{"formula": "La4B2N5", "sg": "C2/m", "xc": "r2SCAN+rVV10, from the Fermi surface", "mean plasma frequency [eV]": 2.00}
{"formula": "BaBeB₂O₅", "sg": "No. 5", "case": "window: 550 1000", "xc": "r2SCAN+rVV10", "ν of the strongest IR band within 550–1000 cm⁻¹ [1/cm]": 738, "IR intensity of the strongest mode between 550 and 1000 cm⁻¹ [km/mol per formula unit]": 585, "volume-normalised total infrared band strength in the range 550–1000 cm⁻¹ [km/mol per Å³]": 23.02, "maximum zone-center phonon frequency without the nonanalytic correction [1/cm]": 1389}
{"formula": "NaTaO₃", "sg": "No. 161", "xc": "r²SCAN", "density ρ [g cm⁻³]": 7.07, "ΔE vs. competing phases [meV/atom]": -53, "atomisation energy per atom [eV/atom]": 6.41, "experimental value": "NaTaO3 (perovskite type, Pnma): density = 7.119 g/cm³ (X-ray cell volume)"}
{"formula": "LiTaO₂", "sg": "No. 194", "xc": "HSE", "average volume per atom [A^3/atom]": 9.4}
{"formula": "Hf₂S", "sg": "No. 194", "xc": "linear response in PBEsol", "electron-phonon coupling constant λ": 0.31}
{"formula": "CaPdSb", "sg": "No. 216", "xc": "r²SCAN", "lowest plasma energy E_p over electric-field directions [eV]": 4.68, "solar absorption efficiency of a flat surface [%]": 51, "localized surface plasmon resonance quality factor −ε_1/ε_2 at 633 nm": 0.00, "reflectivity at 633 nm [%]": 6, "daylight transmittance at a film thickness of 10 nm [%]": 77, "reflectance contrast between polarisations at 633 nm [points]": 0}
{"formula": "Li₅Sb₄", "sg": "No. 139", "xc": "r2SCAN+rVV10", "spectral bandwidth of optical hyperbolicity [eV]": 1.55, "chroma": 4, "perceptual lightness L*": 86, "CIELAB a*": -1, "b* value": 4, "lowest plasma energy E_p over electric-field directions [eV]": 1.19}
{"formula": "La₂Yb", "sg": "No. 71", "xc": "linear response in PBEsol", "electron-phonon coupling constant λ": 0.99}
{"formula": "YBiO₂Br₂", "sg": "No. 51", "xc": "r2SCAN+rVV10", "ΔE_f [eV/atom]": -2.27}
{"formula": "Mg₂Rh", "sg": "No. 62", "xc": "r²SCAN", "spectral bandwidth of optical hyperbolicity [eV]": 0.00, "chroma": 7, "perceptual lightness L*": 78, "CIELAB a*": 4, "b* value": 6, "lowest plasma energy E_p over electric-field directions [eV]": 4.22}
{"formula": "Ho₂MgTiO₆", "sg": "No. 4", "xc": "r²SCAN", "density ρ [g cm⁻³]": 7.41, "ΔE vs. competing phases [meV/atom]": 42}
{"formula": "LiGeBr₃", "sg": "No. 62", "xc": "DD-RSH-CAM with spin-orbit coupling", "calculated energy by which the lowest direct gap exceeds the band gap with the DD-RSH-CAM functional [eV]": 0.12}
{"formula": "Li₂In₃", "sg": "No. 83", "xc": "r²SCAN", "magnetic moment per atom [μ_B/atom]": 0.00}
{"formula": "Ba₂PtTe", "sg": "No. 166", "xc": "r2SCAN+rVV10", "density ρ [g cm⁻³]": 6.66, "atomisation energy per atom [eV/atom]": 4.63}
{"formula": "K₃NbO₄", "sg": "No. 31", "xc": "r2SCAN, of the electrons alone, at long wavelengths", "index of refraction (n)": 1.557, "birefringence magnitude": 0.014}
{"formula": "CsNaSn₂O₃", "sg": "No. 155", "xc": "HSE", "calculated minimum direct energy gap [eV]": 2.39}
{"formula": "NaHfZr₂N₄", "sg": "No. 65", "xc": "PBEsol, quasi-harmonic to first order", "average linear thermal expansion coefficient at room temperature (PBEsol) [10⁻⁶/K]": 8.5, "average linear thermal expansion coefficient from 300 to 1000 K calculated with PBEsol [10⁻⁶/K]": 9.7, "GGA-PBEsol mean Grüneisen coefficient at room temperature": 1.90, "PBEsol temperature derivative of pressure at constant volume at room temperature [MPa/K]": 5.24}
{"formula": "Pd₃Sn₂Se₂", "sg": "No. 166", "case": "wavelength: 633, thickness: 10", "xc": "GGA-PBEsol", "⟨σ_abs⟩/V over the 700–1350 nm band for a small sphere in H₂O [μm² per μm³]": 4.9, "avg. imaginary dielectric constant from band-to-band transitions (800–2500 nm)": 28.8}
{"formula": "BaThBr₆", "sg": "No. 51", "xc": "r2SCAN+rVV10", "electron effective mass for density of states calculations [m0]": 8.08, "effective electron mass m_n* in the direction of lowest mass [m0]": 11.49, "heaviest principal electron mass [m0]": 17.52, "splitting between the lowest and next conduction bands at the conduction band minimum [eV]": 0.12, "m*_DOS,h [m0]": 4.21, "lowest hole effective mass in any crystal direction [m0]": 2.19}
{"formula": "rucklidgeite (PbBi₂Te₄)", "xc": "optB86b-vdW", "density ρ [g cm⁻³]": 7.85, "ΔE vs. competing phases [meV/atom]": -9, "experimental value": "density = 7.92 g/cm³ (trigonal)"}
{"formula": "Hf2CoCuSn2", "sg": "I-42d", "case": "element: Sn", "xc": "r²SCAN", "Sn EFG V_zz [10²¹ V/m²]": -4.07, "η_Q(Sn)": 0.87}
{"formula": "Cd3PCl3", "sg": "P-3m1", "xc": "r2SCAN+rVV10", "electron effective mass for density of states calculations [m0]": 0.28, "effective electron mass m_n* in the direction of lowest mass [m0]": 0.27, "heaviest principal electron mass [m0]": 0.30, "splitting between the lowest and next conduction bands at the conduction band minimum [eV]": 1.49, "m*_DOS,h [m0]": 21.17, "lowest hole effective mass in any crystal direction [m0]": 16.46}
{"formula": "Rb₄V₂O₇", "sg": "No. 164", "xc": "G0W0 with spin-orbit coupling", "calculated bandgap energy [eV]": 6.18}
{"formula": "RhI₂Br", "sg": "No. 12", "xc": "r2SCAN+D4", "electron effective mass [m0]": 1.09}